{"compound": "cubic diamond (C)", "system": "In_C center, charge +1, spin 1, about C3v symmetry, nucleus: C with 3 C at 1.48 to 1.50 Å and 1 In at 1.93 Å, with the most spin, mean of 3 alike", "method": "HSE06", "principal ¹³C hyperfine value (smallest in size) [MHz]": 0.07, "principal ¹³C hyperfine value (middle in size) [MHz]": 1.57, "principal ¹³C hyperfine value (largest in size) [MHz]": 64.0, "core-polarization part of the isotropic ¹³C hyperfine coupling [MHz]": -25.7}
{"compound": "4H-SiC", "space_group": "P63mc", "system": "vanadium (V, which isn't a vacancy) on Si's site, 4H polytype, charge 0, spin 1/2, on the quasi-cubic site of Si, about Cs symmetry, nucleus: C with 3 Si at 1.87 to 1.88 Å and 1 V at 1.99 Å, 1.99 Å from the atom with the most spin", "method": "HSE06", "principal ¹³C hyperfine value (smallest in size) [MHz]": -18.1, "principal ¹³C hyperfine value (middle in size) [MHz]": -19.6, "principal ¹³C hyperfine value (largest in size) [MHz]": -21.6, "core-polarization part of the isotropic ¹³C hyperfine coupling [MHz]": 3.09}
{"compound": "corundum (Al₂O₃)", "system": "C_O–Y_Al pair, charge -1, spin 1/2, about C1 symmetry, nucleus: C with 3 Al at 1.89 to 1.96 Å and 1 Y at 2.20 Å, part of the defect and with the most spin", "method": "HSE06", "principal ¹³C hyperfine value (smallest in size) [MHz]": -22.5, "principal ¹³C hyperfine value (middle in size) [MHz]": -23.0, "principal ¹³C hyperfine value (largest in size) [MHz]": 175, "core-polarization part of the isotropic ¹³C hyperfine coupling [MHz]": -74.0}
{"compound": "alpha-quartz SiO₂", "system": "C_Si–S_O pair, charge -1, spin 1/2, about C1 symmetry, nucleus: C with 3 O at 1.33 to 1.36 Å, part of the defect and with the most spin", "method": "HSE06", "remark": "a lower, rearranged state exists", "principal ¹³C hyperfine value (smallest in size) [MHz]": 387, "principal ¹³C hyperfine value (middle in size) [MHz]": 388, "principal ¹³C hyperfine value (largest in size) [MHz]": 596, "core-polarization part of the isotropic ¹³C hyperfine coupling [MHz]": -70.4}